Calculated properties

ordered Ge0.25Si0.75O2 in No. 71, under 8 GPa pressure by MACE-MPA-0 (machine-learned potential) (remark: without LO-TO splitting) -> highest optical phonon frequency at Γ 932 cm-1
ordered HgSe0.5Te0.5 in No. 160 by GGA-PBEsol (remark: without LO-TO splitting) -> highest optical phonon frequency at Γ 160 cm-1
ordered Zr0.25Ti0.75O2 in No. 3 by MACE-MPA-0 (machine-learned potential) (remark: without LO-TO splitting) -> highest optical phonon frequency at Γ 781 cm-1
Ca8ZnCuO10 in No. 166 by MACE-MPA-0 (machine-learned potential) (remark: without LO-TO splitting) -> highest optical phonon frequency at Γ 518 cm-1
perovskite CsCaCl3 by PET-MAD-S 1.6+D3(BJ) (machine-learned potential) (remark: without LO-TO splitting) -> highest optical phonon frequency at Γ 284 cm-1
ScZn2SbO6 in No. 225 by MACE-MPA-0 (machine-learned potential) (remark: without LO-TO splitting) -> highest optical phonon frequency at Γ 877 cm-1
Hf2TiS3Se3, two-dimensional (2D) nanosheet, biaxially strained in plane by +1% by GGA-PBE (remark: without LO-TO splitting) -> highest optical phonon frequency at Γ 310 cm-1
MgS2 in No. 166, initialized in the C2/m phase by r2SCAN meta-GGA (remark: without LO-TO splitting) -> highest optical phonon frequency at Γ 522 cm-1
TaNbSb2 in Imm2 by PET-MAD-S 1.6 (machine-learned potential) (remark: without LO-TO splitting) -> highest optical phonon frequency at Γ 239 cm-1
ordered Si0.5Ge0.25Sn0.25 in No. 160 by GGA-PBE (remark: without LO-TO splitting) -> highest optical phonon frequency at Γ 423 cm-1
Pt2ZnSn in No. 216 by GGA-PBEsol (remark: without LO-TO splitting) -> highest optical phonon frequency at Γ 162 cm-1
ordered Sn0.25Ge0.5Si0.25O2 in No. 44 by MACE-MPA-0 (machine-learned potential) (remark: without LO-TO splitting) -> highest optical phonon frequency at Γ 833 cm-1
half-Heusler YPtBi, uniaxial strain ∥ [111]: +2% by RPBE (remark: without LO-TO splitting) -> highest optical phonon frequency at Γ 148 cm-1
BaSrO2 in R-3m, -4.5% biaxial strain in the (0001) plane, other dimensions held by GGA-PBE (remark: without LO-TO splitting) -> highest optical phonon frequency at Γ 440 cm-1
B2 LaHg by PET-OMAD-S (machine-learned potential) (remark: without LO-TO splitting) -> highest optical phonon frequency at Γ 80 cm-1
AlNO4 in P3221 by SevenNet-l3i5+D3(BJ) (machine-learned potential) (remark: without LO-TO splitting) -> highest optical phonon frequency at Γ 1092 cm-1
CsBiF6 in No. 148 by GGA-PBEsol (remark: doubtful; without LO-TO splitting) -> highest optical phonon frequency at Γ 501 cm-1
TiSi in No. 65, uniaxial strain ∥ [001]: -2.4% by GGA-PBEsol (remark: without LO-TO splitting) -> highest optical phonon frequency at Γ 380 cm-1
RbCdBr3 in No. 221 by SevenNet-0 (machine-learned potential) (remark: without LO-TO splitting) -> highest optical phonon frequency at Γ 135 cm-1
ordered Na0.5Li0.5Ge in No. 15 by PET-OMat-S (machine-learned potential) (remark: without LO-TO splitting) -> highest optical phonon frequency at Γ 316 cm-1
ordered Al0.5Ga0.5 in No. 123, under 8 GPa pressure by rVV10 (remark: without LO-TO splitting) -> highest optical phonon frequency at Γ 276 cm-1
ScRuFe2O6 in R3 by PET-OMat-S (machine-learned potential) (remark: without LO-TO splitting) -> highest optical phonon frequency at Γ 599 cm-1
Co10NiIr in No. 156 by PET-OMat-S (machine-learned potential) (remark: without LO-TO splitting) -> highest optical phonon frequency at Γ 287 cm-1
ordered Ge0.125Si0.875 in No. 8, under 2 GPa pressure by PET-MAD-S 1.6 (machine-learned potential) (remark: without LO-TO splitting) -> highest optical phonon frequency at Γ 516 cm-1